At the r2SCAN+rVV10 level, polar orthorhombic (Pca21) HfO2 with Ti on 6.25% of the cation sites ((111) thin film under +2% biaxial strain, one quasirandom Hf30Ti2O64 supercell) shows a mean Born effective charge of Ti of 5.25 e, a mean Born effective charge of Hf of 5.23 e and a mean Born effective charge of O of -2.61 e.